Calculated properties

the reaction Ru(dmbd)(CO)3* → Ru(CO)3* + dmbd* on Ru(0001) precovered with 7.5 NH per nm² (1.59 nm² cell, dmbd: 2,3-dimethylbutadiene) was studied in harmonic transition-state theory on optB88-vdW//rev-vdW-DF2 (remark: the same calculation in rev-vdW-DF2 missed its lab check on clean surfaces' barriers; the layer has a lower arrangement that the search missed; a lower path may have been missed; only an estimate, as no saddle converged; may be too fast, as any rise to the separated fragments isn't counted), where its decadic logarithm of the reactive sticking coefficient at 300 °C in the absence of blocking by the layer equals 0.0. Within harmonic transition-state theory on r2SCAN+rVV10//rev-vdW-DF2, the reaction H2* → 2 H* on Rh(211) precovered with 2.2 (MeCp) per nm² (1.78 nm² cell) (remark: the same calculation in rev-vdW-DF2 missed its lab check on clean surfaces' barriers; any barrier to entering the layer is left out; no saddle, as the path falls straight to the products; the slab's lower magnetic state isn't used) is found to have a decadic logarithm of the reactive sticking coefficient at 300 °C in the absence of blocking by the layer of 0.0.